Calculated properties

According to GGA-PBEsol, a nanosheet of WSeTe has a directional harmonic mean hole mass ⟨1/m_h*⟩⁻¹ of 0.444 m0.

According to vdW-DF2, monoclinic InYB2N4 (space group Cm, #8) (remark: doubtful) has a directional harmonic mean hole mass ⟨1/m_h*⟩⁻¹ of 1.351 m0.

According to rev-vdW-DF2, monoclinic Si2GeO6 (space group C2, #5) (+2.4% biaxial strain in the (001) plane, other dimensions held) (remark: doubtful) has a directional harmonic mean hole mass ⟨1/m_h*⟩⁻¹ of 3.272 m0.

At the LDA+U level, monoclinic CrWO6 (space group Pm, #6) shows a directional harmonic mean hole mass ⟨1/m_h*⟩⁻¹ of 2.499 m0.

At the GGA-PBEsol level, K2S2O4ClF (space group Pm) (-3% uniaxial strain along [100], other dimensions held) (remark: doubtful) shows a directional harmonic mean hole mass ⟨1/m_h*⟩⁻¹ of 0.535 m0.

According to DFT-LDA, SiSSe (space group P3m1) (on the lattice of GeSSe) has a directional harmonic mean hole mass ⟨1/m_h*⟩⁻¹ of 0.463 m0, a polycrystalline shear modulus in the Voigt-Reuss-Hill approximation of 27.55 GPa, a modulus of elasticity (Hill average) of 65.02 GPa, a stiffness matrix element C11 of 132.7 GPa and a stiffness matrix element C12 of 26.50 GPa.

According to r²SCAN, LaInV2O8 (space group I-4m2) (on the lattice of LaYV2O8) (remark: doubtful) has a directional harmonic mean hole mass ⟨1/m_h*⟩⁻¹ of 4.029 m0.

According to GGA-PBEsol, trigonal ordered ZnS0.5Se0.5 (space group P3m1, #156) (-1.2% biaxial strain in the (0001) plane) has a directional harmonic mean hole mass ⟨1/m_h*⟩⁻¹ of 0.363 m0, an E_strain of 3.131 meV atom⁻¹ and a mean in-plane normal stress in the tension-positive convention of -1.791 GPa.

According to r2SCAN+D3(BJ), trigonal ordered InSe0.25S0.75 (space group P-3m1, #164) (+2% biaxial strain in the (0001) plane) has a directional harmonic mean hole mass ⟨1/m_h*⟩⁻¹ of 0.257 m0, an E_strain of 6.124 meV atom⁻¹ and a mean in-plane normal stress in the tension-positive convention of 1.766 GPa.

At the r²SCAN level, cubic PbHfSr2O6 (space group Fm-3m, #225) (remark: doubtful) shows a directional harmonic mean hole mass ⟨1/m_h*⟩⁻¹ of 1.264 m0.

According to optB88-vdW, trigonal GeBi2Sb2Te7 (space group P3m1, #156) (-2.4% biaxial strain in the (0001) plane) has a directional harmonic mean hole mass ⟨1/m_h*⟩⁻¹ of 0.119 m0, an E_strain of 8.246 meV atom⁻¹ and a mean in-plane normal stress in the tension-positive convention of -1.638 GPa.

At the GGA-PBEsol level, a nanosheet of palladium ditelluride (+2% biaxial strain in its plane) shows a directional harmonic mean hole mass ⟨1/m_h*⟩⁻¹ of 0.971 m0, an E_strain of 6.215 meV atom⁻¹ and an average in-plane stress (tensile positive) of 0.786 N/m.

According to PBE+D3(BJ), monoclinic Sn3S4Se2 (space group Cm, #8) has a directional harmonic mean hole mass ⟨1/m_h*⟩⁻¹ of 1.112 m0.

At the GGA-PBE level, alpha-silicon nitride (-1% biaxial strain in the (0001) plane) (remark: doubtful) shows a directional harmonic mean hole mass ⟨1/m_h*⟩⁻¹ of 1.485 m0.

According to GGA-PBEsol, tetragonal ordered Hf0.5Zr0.25Ti0.25O2 (space group P-42m, #111) (-0.75% uniaxial strain along [100]) (remark: doubtful) has a directional harmonic mean hole mass ⟨1/m_h*⟩⁻¹ of 2.295 m0.

According to PBE+D3(BJ), hexagonal AlBNAs (space group P-6m2, #187) has a directional harmonic mean hole mass ⟨1/m_h*⟩⁻¹ of 0.157 m0.